C14H10N2O9Re2 [#2] was studied in r2SCAN+rVV10, where its nearest neighbours (N–H) equals 1.01 Å, its nearest neighbours (H–C) equals 1.09 Å, its nearest neighbours (C–O) equals 1.14 Å, its nearest neighbours (N–C) equals 1.34 Å and its nearest neighbours (Re–C) equals 1.91 Å. Within r2SCAN+rVV10, BaAs2 [#14] is found to have a nearest neighbours (As–As) of 2.41 Å and a nearest neighbours (Ba–As) of 3.25 Å. NaMgIn(SO4)3 [#161] was studied in DFT (r2SCAN), where its nearest neighbours (S–O) equals 1.46 Å, its nearest neighbours (Mg–O) equals 2.05 Å, its nearest neighbours (In–O) equals 2.09 Å and its nearest neighbours (Na–O) equals 2.42 Å. SrCu4Sn12 [#204] was studied in DFT (r2SCAN), where its nearest neighbours (Cu–Sn) equals 2.63 Å and its nearest neighbours (Sr–Sn) equals 3.57 Å. C30H26MnN4O4S2 [#2] was studied in r2SCAN+rVV10, where its nearest neighbours (N–Mn) equals 2.12 Å. SrPd4AlSn2 [R-3m] was studied in DFT (r2SCAN), where its nearest neighbours (Pd–Al) equals 2.44 Å, its nearest neighbours (Pd–Sn) equals 2.62 Å and its nearest neighbours (Sr–Pd) equals 3.37 Å. LaFeRuP2 [#119] was studied in DFT (r2SCAN), where its nearest neighbours (Fe–P) equals 2.26 Å, its nearest neighbours (Ru–P) equals 2.26 Å and its nearest neighbours (La–P) equals 3.21 Å. FrEuMo2O8 [#164] was studied in r2SCAN+U, where its nearest neighbours (Mo–O) equals 1.72 Å, its nearest neighbours (Eu–O) equals 2.30 Å and its nearest neighbours (Fr–O) equals 3.36 Å.